Relaxed structures from a DFT study of Hf on La's site next to N on O's site in La2O3 (P-3m1); at a 4-fold site of O

They can include metastable forms, forms that only their symmetry keeps from distorting, and reference structures, such as a clean host or a free molecule. Many lattices were held, and may come from another functional. Learned potentials proposed many of the starting structures, and made any amorphous part.

A supercell with the defect (1 Hf, 27 La, 1 N and 41 O atoms, charge +3, net moment 1 μB), relaxed in r2SCAN:
70
Lattice="9.8381 -3.408 0 1.9676 -10.224 -6.127 -1.9676 10.224 -6.127" pbc="T T T"
La 7.732 -4.619 -10.698
La 1.951 -1.158 -10.743
La 6.024 -1.17 -10.709
La 0.045 2.31 -10.746
O 9.793 -5.611 -10.175
O 3.956 -2.277 -10.15
O 7.966 -2.341 -10.151
O 1.998 1.125 -10.099
O 5.921 1.123 -10.105
O 9.812 -7.904 -8.357
O 3.942 -4.556 -8.277
O 7.784 -4.549 -8.267
O 1.962 -1.158 -8.289
O 5.948 -1.154 -8.316
O -0.007 2.297 -8.288
O 3.964 2.257 -8.335
O 7.864 2.272 -8.294
O 5.704 -8.032 -8.137
La 7.911 -9.062 -7.667
La 9.794 -5.652 -7.686
La 3.96 -2.279 -7.688
La 1.976 1.149 -7.692
La 5.871 -5.715 -7.573
La 1.916 -5.609 -7.647
La 7.895 -2.266 -7.62
La 5.914 1.13 -7.643
La 3.984 4.49 -7.641
La 7.82 4.515 -7.572
La -0.019 4.563 -7.645
O 3.791 -7.115 -6.361
O -0.019 6.922 -6.261
O 9.882 -10.178 -6.161
O 5.978 3.472 -6.233
O 6.163 -10.293 -6.082
O 7.933 -6.801 -6.119
O 1.963 -3.359 -6.098
O 0.01 -0.008 -6.113
O 3.848 0.018 -6.054
O 7.843 -0.006 -6.093
O 3.946 6.752 -6.101
O 5.784 -3.319 -6.031
O 1.988 3.219 -5.991
La 1.944 -1.136 -4.838
La 7.823 2.27 -4.653
La 5.939 -7.957 -4.616
La 9.854 -7.915 -4.602
La 7.898 -4.54 -4.582
La 5.869 -1.143 -4.571
La -0.023 2.288 -4.65
La 1.973 5.636 -4.582
La 3.93 -4.412 -4.543
La 3.783 2.147 -4.502
O 2.006 -5.658 -3.974
O 5.878 -5.695 -4.039
O 7.873 -2.27 -3.951
O -0.025 4.6 -4.018
O 5.846 1.177 -3.936
O 3.903 4.434 -3.881
O 9.957 -5.606 -3.813
O 3.78 -2.2 -3.758
O 1.866 0.928 -3.572
O 0.036 2.384 -2.252
O 7.863 -4.54 -2.161
O 3.972 -4.601 -2.117
O 5.956 -1.134 -2.146
La 7.947 -2.248 -1.542
Hf 1.764 1.474 -1.537
La 4.084 -2.391 -1.372
N 3.051 -0.142 -0.702
O 0.383 0.236 -0.492

A supercell with the defect (1 Hf, 27 La, 1 N and 41 O atoms, charge +3, net moment 1 μB), relaxed in HSE06:
70
Lattice="9.8381 -3.408 0 1.9676 -10.224 -6.127 -1.9676 10.224 -6.127" pbc="T T T"
La 7.725 -4.615 -10.684
La 1.946 -1.162 -10.737
La 6.022 -1.172 -10.701
La 0.051 2.314 -10.742
O 9.786 -5.604 -10.168
O 3.952 -2.277 -10.161
O 7.964 -2.334 -10.151
O 2.004 1.125 -10.104
O 5.922 1.118 -10.103
O 9.815 -7.898 -8.356
O 3.942 -4.556 -8.285
O 7.775 -4.541 -8.262
O 1.96 -1.161 -8.297
O 5.946 -1.156 -8.32
O -0.004 2.295 -8.293
O 3.97 2.258 -8.324
O 7.863 2.263 -8.311
O 5.704 -8.028 -8.15
La 7.914 -9.06 -7.68
La 1.916 -5.613 -7.659
La 9.789 -5.645 -7.693
La 3.956 -2.283 -7.692
La 1.978 1.144 -7.697
La 5.925 1.127 -7.654
La -0.026 4.565 -7.659
La 5.866 -5.728 -7.591
La 7.9 -2.254 -7.634
La 3.997 4.496 -7.647
La 7.81 4.502 -7.58
O 3.785 -7.123 -6.374
O 6.004 3.492 -6.256
O -0.04 6.93 -6.272
O 9.894 -10.169 -6.165
O 6.164 -10.261 -6.1
O 7.925 -6.806 -6.123
O 1.973 -3.349 -6.087
O 0.013 -0.016 -6.118
O 7.849 0.004 -6.114
O 3.944 6.742 -6.089
O 5.735 -3.294 -6.007
O 3.822 0.007 -6.037
O 1.98 3.177 -5.965
La 1.942 -1.144 -4.829
La 5.948 -7.951 -4.592
La 9.857 -7.92 -4.605
La 7.901 -4.538 -4.573
La 5.86 -1.15 -4.556
La -0.019 2.292 -4.648
La 7.823 2.274 -4.642
La 1.975 5.632 -4.569
La 3.934 -4.398 -4.52
La 3.766 2.132 -4.49
O 2.011 -5.658 -3.973
O 5.882 -5.692 -4.029
O 7.871 -2.268 -3.959
O -0.027 4.605 -4.02
O 5.848 1.178 -3.94
O 3.903 4.431 -3.885
O 9.942 -5.614 -3.821
O 3.775 -2.201 -3.729
O 1.864 0.922 -3.567
O 0.039 2.388 -2.262
O 7.86 -4.531 -2.171
O 3.975 -4.606 -2.097
O 5.96 -1.136 -2.141
La 7.957 -2.244 -1.561
Hf 1.762 1.47 -1.534
La 4.092 -2.396 -1.359
N 3.058 -0.161 -0.695
O 0.379 0.248 -0.505

A supercell with the defect (1 Hf, 27 La, 1 N and 41 O atoms, charge +3, net moment 1 μB), relaxed in PBEsol:
70
Lattice="9.8381 -3.408 0 1.9676 -10.224 -6.127 -1.9676 10.224 -6.127" pbc="T T T"
La 7.724 -4.613 -10.679
La 1.939 -1.163 -10.741
La 6.023 -1.173 -10.698
La 0.05 2.322 -10.737
O 9.781 -5.611 -10.155
O 3.951 -2.277 -10.157
O 7.968 -2.333 -10.134
O 1.996 1.126 -10.096
O 5.927 1.121 -10.094
O 9.82 -7.903 -8.356
O 3.947 -4.559 -8.289
O 7.771 -4.541 -8.26
O 1.958 -1.162 -8.3
O 5.945 -1.156 -8.318
O -0.001 2.302 -8.297
O 3.969 2.255 -8.332
O 7.866 2.269 -8.322
O 5.711 -8.046 -8.15
La 7.921 -9.061 -7.68
La 1.923 -5.622 -7.66
La 9.787 -5.647 -7.692
La 3.955 -2.285 -7.692
La 1.977 1.143 -7.695
La 5.931 1.133 -7.657
La 3.995 4.496 -7.654
La -0.027 4.574 -7.657
La 5.867 -5.743 -7.59
La 7.906 -2.25 -7.633
La 7.803 4.506 -7.586
O 3.779 -7.125 -6.381
O 6.012 3.498 -6.273
O -0.045 6.927 -6.27
O 9.898 -10.174 -6.165
O 6.194 -10.281 -6.084
O 7.913 -6.817 -6.138
O 1.981 -3.345 -6.085
O 0.014 -0.011 -6.127
O 7.859 0.017 -6.124
O 3.944 6.742 -6.079
O 5.728 -3.288 -5.991
O 3.813 0.01 -6.033
O 1.984 3.181 -5.96
La 1.935 -1.143 -4.838
La -0.017 2.292 -4.652
La 5.945 -7.96 -4.599
La 9.858 -7.918 -4.609
La 7.89 -4.536 -4.583
La 5.854 -1.15 -4.561
La 7.829 2.272 -4.643
La 1.981 5.63 -4.571
La 3.934 -4.389 -4.523
La 3.764 2.126 -4.495
O 2.009 -5.652 -3.967
O 5.88 -5.698 -4.027
O 7.87 -2.265 -3.963
O -0.023 4.602 -4.011
O 5.853 1.177 -3.939
O 3.905 4.423 -3.875
O 9.925 -5.616 -3.839
O 3.773 -2.192 -3.729
O 1.861 0.929 -3.582
O 0.03 2.379 -2.264
O 7.854 -4.528 -2.187
O 3.977 -4.593 -2.103
O 5.959 -1.139 -2.15
La 7.955 -2.245 -1.565
Hf 1.763 1.455 -1.534
La 4.085 -2.384 -1.356
N 3.06 -0.136 -0.649
O 0.381 0.215 -0.516

A supercell with the defect (1 Hf, 27 La, 1 N and 41 O atoms, charge +3, net moment 1 μB), relaxed in RPBE:
70
Lattice="9.8381 -3.408 0 1.9676 -10.224 -6.127 -1.9676 10.224 -6.127" pbc="T T T"
La 7.737 -4.616 -10.7
La 1.949 -1.159 -10.745
La 6.025 -1.172 -10.711
La 0.045 2.312 -10.744
O 9.793 -5.609 -10.175
O 3.956 -2.278 -10.159
O 7.967 -2.339 -10.155
O 2.001 1.127 -10.104
O 5.919 1.12 -10.11
O 9.813 -7.9 -8.355
O 3.942 -4.557 -8.279
O 7.784 -4.543 -8.264
O 1.963 -1.157 -8.288
O 5.947 -1.155 -8.318
O -0.007 2.295 -8.284
O 3.966 2.259 -8.327
O 7.861 2.27 -8.298
O 5.719 -8.025 -8.137
La 7.914 -9.062 -7.67
La 9.794 -5.648 -7.683
La 3.961 -2.281 -7.689
La 1.977 1.149 -7.691
La 5.874 -5.712 -7.574
La 1.915 -5.607 -7.646
La 7.893 -2.262 -7.618
La 5.917 1.127 -7.64
La 3.991 4.492 -7.635
La 7.828 4.515 -7.57
La -0.023 4.565 -7.644
O 3.795 -7.102 -6.352
O -0.028 6.913 -6.27
O 9.882 -10.174 -6.16
O 5.983 3.472 -6.232
O 6.146 -10.271 -6.096
O 7.94 -6.792 -6.11
O 1.966 -3.362 -6.098
O 0.011 -0.011 -6.112
O 3.851 0.015 -6.051
O 7.839 -0.006 -6.1
O 3.952 6.749 -6.102
O 5.77 -3.314 -6.033
O 1.989 3.207 -5.982
La 1.948 -1.137 -4.836
La -0.022 2.288 -4.653
La 7.823 2.272 -4.654
La 5.943 -7.946 -4.607
La 9.854 -7.915 -4.605
La 7.906 -4.542 -4.581
La 5.866 -1.147 -4.571
La 1.974 5.632 -4.583
La 3.93 -4.413 -4.544
La 3.784 2.146 -4.506
O 2.006 -5.657 -3.976
O 5.881 -5.689 -4.038
O 7.87 -2.272 -3.959
O -0.026 4.602 -4.026
O 5.848 1.175 -3.94
O 3.907 4.435 -3.887
O 9.965 -5.604 -3.809
O 3.774 -2.203 -3.75
O 1.868 0.923 -3.578
O 0.023 2.388 -2.256
O 7.868 -4.54 -2.16
O 3.972 -4.613 -2.111
O 5.957 -1.135 -2.143
La 7.944 -2.25 -1.542
Hf 1.767 1.473 -1.532
La 4.081 -2.4 -1.371
N 3.031 -0.185 -0.721
O 0.369 0.229 -0.479
